USn2F8 (space group #12) by r2SCAN+rVV10 -> electron mass (along b) 12 m_e